{"formula": "p(2×2) asymmetric-dimer reconstruction of clean Si(100)", "case": "Cl atom (in Cl4Ta; bonded to Ta; one of 3 alike) of reacted TaCl5 (split into Cl4Ta (on Si) and Cl (on Si)), 0.85 nm⁻² coverage", "xc": "r2SCAN+rVV10", "remark": "other products may be lower", "bond length Cl-Ta [Å]": 2.30, "height above the adsorbate-free surface's top heavy atom [Å]": 1.3}
{"formula": "hydroxylated α-Al2O3(0001) surface with 15.3 bridging OH groups per nm²", "case": "Cl atom (bonded to Ta; accepting 2 H bonds from O; one of 5 alike) of intact adsorbed TaCl5, 0.73 nm⁻² coverage", "xc": "r2SCAN+rVV10", "remark": "a bond of the surface opens", "bond length Cl-Ta [Å]": 2.37, "shortest hydrogen-bond length from H to its acceptor (accepted from O) [Å]": 2.23, "height above the adsorbate-free surface's top heavy atom [Å]": 2.9}
{"formula": "amorphous SiO2 with a surface OH density of 4.1 nm⁻²", "case": "Cl atom (in Cl2Ta; bonded to Ta; accepting an H bond from O) of the adsorbed product of the step O-H* + (O)2TaCl3* → (O)3TaCl2* + HCl (earlier: TaCl5 binds at O-H and loses Cl as HCl, then the grafted group loses Cl as HCl to another O-H), 0.69 nm⁻² coverage", "xc": "r2SCAN+rVV10", "remark": "one small patch, and a learned potential made the glass; the surface is metastable, as it has a lower form; the product may have lower forms", "bond length Cl-Ta [Å]": 2.38, "hydrogen-bond length from H to its acceptor (accepted from O) [Å]": 2.11, "height above the adsorbate-free surface's top heavy atom [Å]": 1.4}
{"formula": "bare amorphous InGaZnO4", "case": "Cl atom (bonded to Ta, and to Ga of the surface) of intact adsorbed TaCl5, coverage 0.86 per nm²", "xc": "r2SCAN+rVV10", "remark": "one small patch, and a learned potential made the glass; partly dissociated, with a bond stretched by over 18%; a bond of the surface opens", "bond length Cl-Ta [Å]": 2.76, "bond length Cl-Ga (to the surface) [Å]": 2.21, "height above the adsorbate-free surface's top heavy atom [Å]": 0.7}
{"formula": "bare Ru(0001)", "case": "Cl atom (bonded to Ta, and to Ru of the surface; one of 2 alike) of intact adsorbed TaCl5, coverage 0.99 per nm²", "xc": "r2SCAN+rVV10", "bond length Cl-Ta [Å]": 2.39, "bond length Cl-Ru (to the surface) [Å]": 2.44, "height above the adsorbate-free surface's top heavy atom [Å]": 2.5}
{"formula": "pristine molybdenum (110) substrate", "case": "Cl atom (bonded to Ta, and to 2 Mo of the surface; one of 2 alike) of intact adsorbed TaCl5, 0.89 nm⁻² coverage", "xc": "r2SCAN+rVV10", "remark": "at best metastable, as a reacted form is lower", "bond length Cl-Ta [Å]": 2.53, "shortest bond length Cl-Mo (to the surface) [Å]": 2.56, "longest bond length Cl-Mo (to the surface) [Å]": 2.75, "height above the adsorbate-free surface's top heavy atom [Å]": 2.3}
{"formula": "pristine RuAl(110)", "case": "Cl atom (in Cl4Ta; bonded to Ta; one of 2 alike) of reacted TaCl5 (split into Cl4Ta (on Al and Ru) and Cl (on Al and Ru)), 1.00 nm⁻² coverage", "xc": "r2SCAN+rVV10", "remark": "other products may be lower", "bond length Cl-Ta [Å]": 2.31, "height above the adsorbate-free surface's top heavy atom [Å]": 3.4}
{"formula": "(111)-oriented CoSi2 with a bare surface ending in the atomic planes Si, Co, Si", "case": "Cl atom (in Cl3Ta; bonded to Ta, and to Si of the surface) of reacted TaCl5 (split into Cl3Ta (on Co and Si), Cl (on Si) and Cl (on Co and Si)), 0.91 nm⁻² coverage", "xc": "r2SCAN+rVV10", "remark": "other products may be lower", "bond length Cl-Ta [Å]": 2.72, "bond length Cl-Si (to the surface) [Å]": 2.19, "height above the adsorbate-free surface's top heavy atom [Å]": 2.2}